Simulation summary

crystal & symmetry & system & theory & remark & result \\
\hline
Ru(0001) (clean surface) & - & reaction Ru(dmbd)(CO)3 → Ru(dmbd)(CO)2* + CO* (Ru(dmbd)(CO)3 = tricarbonyl(2,3-dimethylbutadiene)ruthenium) at a full inhibitor layer of bis(dimethylamino)dimethylsilane (bound by SiMe2(NMe2)2 → SiC6H17N2* + ½ H2; 1.9 per nm²), less one molecule per cell,, 1.57 nm² cell, gas at 10 Pa & transition-state theory on optB88-vdW//r2SCAN+rVV10 & not checked against measurements; with estimated vibrations & k$_{B}$ T² d ln k/dT for the reaction from the adsorbed state at 250 °C 0.23 eV; log10 of the rate constant from the adsorbed state in s⁻¹ at 250 °C 10.9; log10 of the reverse rate constant in s⁻¹ at 250 °C 9.9; log10(forward TOF / s⁻¹) at 250 °C, without the back reaction 4.1 \\
Sn(NMe2)4 adsorbed on hydroxylated monoclinic ZrO2(-111), with 4.5 bridging OH per nm² & - & coverage 0.75 per nm², intact & RPBE-D3//r2SCAN+rVV10 & not checked against measurements; a bond of the surface opens & energy of adsorption, negative when adsorption is favorable -1.94 eV \\
otherwise clean (2×1)-Si(001) with a lone Ge atom right below the active site & - & reaction H* + H* → H2(g) (recombinative desorption) at the two atoms of one dimer (Si-H and Si-H), 2.36 nm² cell & transition-state theory on HSE06-D3(BJ)//r2SCAN+rVV10 & r2SCAN+rVV10 missed its lab check on barriers & log k (base 10, s⁻¹), 400 °C -4.2; log k (base 10, s⁻¹), 600 °C -0.1; log k (base 10, s⁻¹), 800 °C 2.4; log k (base 10, s⁻¹), 1000 °C 4.2 \\
2H-molybdenum disulfide & P6$_{3}$/mmc & substitutional C impurity at the S site, 2H polytype, at the measured lattice, charge 0, atom: Mo with 1 C at 2.02 Å and 5 S at 2.41 to 2.44 Å, 2.0 Å from the defect & r2SCAN ΔSCF & such values missed their lab check, which had only other elements & Mo 3d XPS chemical shift relative to the defect-free host -0.16 eV; initial-state term of ΔE$_{B}$(Mo 3d) (defective minus perfect crystal) -0.19 eV; final-state contribution to the Mo 3d core-level shift relative to the perfect crystal 0.03 eV \\
TiO$_{2}$ (anatase, 8 f.u.) with Ga on 1 of the Ti sites and 1 H in interstitial positions & - & lowest arrangement found, stress-free, space group P1, the ideal anatase cell's axes a ≤ b & DFT-LDA & not checked against measurements; includes local shifts around the defects & mean polar displacement Δ_Ti along a 0.018 Å; b component of the average Ti polar displacement 0.011 Å; mean polar off-centring of titanium along the c axis 0.027 Å; ionic polarization P$_{ion}$ (nominal charges) 4.2 μC/cm² \\
gaseous Ir(PF3)⁻ & - & singlet, anion of: (trifluorophosphine)iridium & r2SCAN-D4//ωB97X-D3(BJ) & a ground state's spin is unsure & singlet–triplet electronic energy gap (E$_{T}$ − E$_{S}$) 0.21 eV \\
OH-containing amorphous SiO$_{2}$ (OH/Si molar ratio 1/6, cell composition Si$_{36}$O$_{75}$H$_{6}$) & - & reaction Si-O + HF → Si-F + H-O of one molecule with one Si-O bond, at one 1.62 Å bond picked for a low product, with the attacked Si bonded to 4 O, and the leaving O to 2 Si at an angle of 138° to the bond, with the molecule beside it, before it reacts & r2SCAN+rVV10 & the glass is a bond-switching model & QTAIM charge of the attacked Si center 3.27 e; Bader charge on the leaving O atom -1.63 e; Bader charge of the fluorine from the molecule -0.79 e; Bader charge on the transferred H atom 0.75 e \\
aqueous [In(C6H5O2)(H2O)5]²⁺ & - & octahedral, singlet, ligand bound by 1 phenolic O, protonated at phenolic O; ligand, in any protonation state: catecholate & B3LYP-D4/C-PCM with no outer waters & - & O–H bond length of the H with the most positive partial charge 0.974 Å; zero-point vibrational energy (ZPVE) 585.9 kJ mol⁻¹; In coordination number 6 \\
free-standing (100) slab of monoclinic (P21/c) HfO$_{2}$ with 7 cation layers & - & bare & r2SCAN+rVV10 & not checked against measurements & CN_eff (cation layer 7 from the higher-E$_{vac}$ side) 4.8 \\
a-InGaZnO$_{4}$ & - & Zn atom (bonded to 5 O at 2.05 to 2.22 Å), defect-free, quenched sample 6 & LAK on r2SCAN geometries & such values missed their lab check; a learned potential made the glass & zinc-67 quadrupolar coupling C_Q 16.1 MHz \\
AlN (wurtzite), Mg content 8.33% and Ti content 8.33% of cation sites & - & (0001) film at -3% biaxial strain, one quasi-random Al40Mg4Ti4N48 cell, uniform polarization reversal through the layered hexagonal structure & r2SCAN+rVV10 & - & mean anion displacement between the two polarization states, relative to the cations 1.269 Å; effective anion charge averaged over the switching path -2.92 e \\
Heusler ScCu2Ga & Fm-3m & r2SCAN structure & HSE06 + Boltzmann transport with a constant mean free path & not checked against measurements & Δρ$_{⊥}$/ρ$_{0}$ (orbital, averaged over three axes, Bλ = 100 T·nm) 0.88 %; Δρ$_{⊥}$/ρ$_{0}$ (orbital, averaged over three axes, Bλ = 1000 T·nm) 44 %; longitudinal orbital MR (three-axis average, field × mean free path = 100 T nm) 0.35 %; longitudinal orbital MR (three-axis average, field × mean free path = 1000 T nm) 6.1 % \\
Nb-doped 2H-WSe$_{2}$ (P63/mmc) with 2% of W sites substituted (3.2×10²⁰ cm⁻³) & - & bulk layered crystal, periodic array of neutral dopants, at the undoped r2SCAN+rVV10 lattice, no spin-orbit coupling & r2SCAN on r2SCAN+rVV10 geometries & the same calculation in HSE06 missed its lab check & calculated dopant-induced band-gap change ΔE$_{g}$ between host-derived band edges -0.023 eV \\
Ir(111)-(2×2) with 0.25 ML of O in fcc sites & - & reacted AlMe2(OiPr) (split into C4H10AlO (on Ir and O) and CH3 (on O)), coverage 0.98 per nm² & r2SCAN on r2SCAN+rVV10 geometries & other products may be lower & work function Φ of the adsorbate/substrate system 4.58 eV \\
ZrO$_{2}$:Ca (Pca2₁, 3.12% cation-site substitution, 1.56% of O sites vacant for charge balance) & - & clamped to the polar phase's (111) plane at -3% biaxial strain, in its own lowest orientation, one quasi-random Zr31CaO63 cell & DFT-LDA & not checked against measurements & energy referenced to the polar Pca21 film -0.5 meV per formula unit \\
4H-silicon carbide & - & substitutional Mn impurity at the Si site, on the quasi-cubic site of Si, net spin 3 μB at charge 0 and 4 μB at charge -1 & HSE06 + one-dimensional multiphonon theory & from an extrapolated curve; other routes probably dominate; such values missed their lab check badly, and real capture can be far faster & hole capture cross-section σ$_{p}$ at 150 K via direct multiphonon emission, defect charge q = -1 before capture 5e-19 cm²; hole capture cross-section σ$_{p}$ at 450 K via direct multiphonon emission, defect charge q = -1 before capture 5.4e-19 cm²; hole capture coefficient C$_{p}$ at 300 K by direct multiphonon capture, initial charge state -1 3.4e-12 cm³/s; activation energy of the hole capture cross section near 300 K for charge state -1 0.01 eV \\
Ge (germanium) & - & P substitutional, charge +1, no free-carrier scattering & r2SCAN + T-matrix and Boltzmann transport & this method missed its lab check on dopants that give free carriers & n$_{defect}$ for a 10% reduction in κ$_{L}$ at 300 K 7.9e+19 per cm³ \\
Sn-doped monoclinic HfO$_{2}$ (P21/c) with 3.12% of cation sites doped and uncompensated O vacancies on 3.12% of O sites & - & stress-free, one quasi-random Hf31SnO62 cell & HSE06 hybrid DFT & not checked against measurements & average clamped static dielectric constant 17.4; ⟨ε$_{∞}$⟩ 4.46; smallest principal value of ε$_{r}$^S (static) 14.8; intermediate principal component of the static permittivity tensor (clamped) 18.0; maximum principal value of the clamped static dielectric tensor (constant strain) 19.3 \\
gaseous VI2 & - & name: vanadium diiodide & CCSD(T)//ωB97X-D3(BJ) & not checked against measurements; probably a little low, as the bonds to iodine come out too short & anion vertical electron detachment energy (VEDE) 2.05 eV \\
cubic diamond (carbon) & - & Mg interstitial, neutral, 1e20 defects/cm³ & HSE06 (partly with r2SCAN force constants) + T-matrix and Boltzmann transport & the same calculation in r2SCAN missed its lab check; from a small supercell, whose images affect the defect strongly & LTC at 300 K with the defect modelled as massless and altering only the interatomic force constants 664 W/m-K \\
alpha-alumina & - & F-vacancy pair (F$_{\mathrm{O}}$–V$_{\mathrm{Al}}$), charge 0, spin 1, about C1 symmetry, nucleus: O with 3 Al at 1.87 to 1.94 Å, with the most spin, mean of 2 alike & HSE06 hybrid DFT & - & principal component of A(¹⁷O) with the smallest absolute value 36.5 MHz; intermediate-magnitude principal value of the ¹⁷O hyperfine tensor 36.7 MHz; ¹⁷O HFC principal value A$_{ii}$ (greatest in magnitude) -147 MHz; core-polarisation term of the isotropic ¹⁷O HFCC 51.2 MHz \\
SiIOC(CH$_{3}$)(CHC(CH$_{3}$)(O))* on Si-terminated NiSi$_{2}$(111) & - & - & optB88-vdW//rev-vdW-DF2 & the same calculation in rev-vdW-DF2 missed its lab check & formation energy with respect to gaseous CH$_{4}$, H$_{2}$O, SiH$_{4}$, HI and H$_{2}$ 2.09 eV \\
amorphous 1:2:1 indium-gallium-zinc oxide & - & Ga atom (neighbours O at 1.80, 1.85 and 1.86 Å; H at 1.58 Å; nearest metal Zn at 2.98 Å; 1.58 Å from the defect) at an O vacancy holding one H (charge -1; as H on metal; the missing O was bonded to 3 Ga; nearest metals Ga at 1.4 Å, Zn at 2.0 Å, Ga at 2.3 Å, Zn at 3.0 Å and Ga at 3.2 Å) & r2SCAN meta-GGA & not checked against measurements; a learned potential made the glass; metals trap two of the electrons, and in HSE06 such forms are almost never as stable as charge +1; without the cell's charged background, about 0.2 eV higher per unit of positive charge; with the core hole its sign may differ & Ga 1s binding energy shift without final-state effects, relative to the Ga average in the defect-free film -0.01 eV; change in the atom's initial-state Ga 1s binding energy on introducing the defect -0.08 eV \\
transition state in the aqueous cleavage of the Ge-Si bond of Ge(OSiH3)3-SiH3 (a cluster model of SiGe under its native oxide) by HF & - & 3 further explicit waters, etchant at 1 mol/L, direct path with no adduct; at this point: Ge-F forms, Ge-Si breaks and 4 H transfers & ωB97M-V/SMD//B3LYP-D4 & - & Ge-Si WBO (bond to leaving group) 0.43; IAO atomic charge at the Ge centre 1.53 e; IAO-derived partial atomic charge on the Si being displaced 0.54 e; Wiberg bond index (WBI) for the incipient Ge–F bond 0.43 \\
amorphous InZnO_x (In/Zn = 1/3) & - & Zn atom (bonded to 4 O at 1.94 to 2.05 Å), defect-free, quenched sample 4 & HSE06 on r2SCAN geometries & such values missed their lab check; a learned potential made the glass & zinc-67 quadrupolar coupling C_Q 22.2 MHz \\
bare W(110) surface versus an amorphous Si$_{3}$N$_{4}$ surface with 4.3 NH$_{2}$ per nm² and 4.3 NH per nm² & - & initial uptake of bis(tert-butylimido)bis(dimethylamido)molybdenum after the inhibitor (dimethylamino)trimethylsilane (100 Pa; a layer with a one-molecule gap in each cell wherever it stays), precursor at 10 Pa & transition-state theory on optB88-vdW//r2SCAN+rVV10 (no better than guessing on published processes) & r2SCAN+rVV10 missed its lab check on sticking probabilities; first steps on ideal surfaces, not a film's selectivity; one patch of a glass that a learned potential made; the slab has a lower form; this approach missed its lab check on selectivity; uptake on W(110) may be too high & decadic logarithm of the uptake rate ratio r(W(110))/r(Si$_{3}$N$_{4}$) at 150 °C 2.8; decadic logarithm of the uptake rate ratio r(W(110))/r(Si$_{3}$N$_{4}$) at 250 °C 4.0; decadic logarithm of the uptake rate ratio r(W(110))/r(Si$_{3}$N$_{4}$) at 350 °C 4.8 \\
removal of one fluorine atom from an isolated GeH$_{3}$F molecule to leave GeH$_{3}$ & - & - & PBE0-D3(BJ)//ωB97X-D3(BJ) & not checked against measurements & ΔE$_{diss}$(0 K) 5.19 eV \\
Sn(NMe2)4 adsorbed on α-cristobalite SiO2(101) with 2.4 OSiMe3 and 2.4 OH per nm² & - & coverage 0.61 per nm², intact & r2SCAN+rVV10 & one of several forms of this termination; at best metastable, as a reacted form is lower in r2SCAN+rVV10 & shortest H···N hydrogen-bond distance (surface O-H donor) 1.73 Å; maximum change in Sn–N bond length upon adsorption 0.044 Å; maximum change in C–N bond length upon adsorption 0.017 Å \\
isolated neutral Na–Co diatomic system & - & lowest electronic state found, spin-unrestricted & scalar-relativistic Hartree-Fock & unlike r2SCAN's & net number of unpaired electrons at 0.3 Å 2; net number of unpaired electrons at 1.2 Å 2; net number of unpaired electrons at 2 Å 4; net number of unpaired electrons at 2.2 Å 4 \\
gas-phase dissociation Mo(CO)2(PMe3) → Mo(CO)2 + PMe3 & - & - & B2GP-PLYP-D3(BJ)//ωB97X-D3(BJ) & not checked against measurements; a ground state's spin is unsure & ΔE$_{diss}$(0 K) 2.82 eV \\
oxygen vacancy in amorphous mixed In–Ga oxide, metal ratio In:Ga = 1:2 & - & Fermi level at the conduction band minimum, against ½O2 & r2SCAN meta-GGA & a learned potential made the glass; not checked against measurements & SD over samples of the formation energy at the ground-state site, q = +2 0.18 eV; SD over samples of the formation energy at the ground-state site, q = 0 0.15 eV \\
aqueous cleavage of the Si-O bond of Si(CH2NH2)(OH)2-OSiH3 (a cluster model of a low-k film or a silane's monolayer) by HF with H3O⁺ & - & 3 further explicit waters, etchant at 1 mol/L, its parts already together, associative path & LC-ωPBE-D3(BJ)/SMD//B3LYP-D4 & this method missed its lab check & Gibbs energy change ΔG for forming the prereaction complex from the separated reactants at 25 °C -63.6 kJ mol⁻¹; Gibbs free energy change at 25 °C from the separated reactants to transition state 1 (Si-F bond-forming step) -41.4 kJ mol⁻¹; G$_{rel}$ of the 1st intermediate (adduct, T = 25 °C, referenced to separated reactants) -56.5 kJ mol⁻¹; second-intermediate free energy referenced to the free reactants (adduct, 25 °C) -53.1 kJ mol⁻¹; G$_{rel}$ of the 3rd TS (Si-O bond-breaking step, T = 25 °C, zero at isolated reactants) -50.2 kJ mol⁻¹; ΔG(separated reactants → product complex) at 25 °C -72.9 kJ mol⁻¹ \\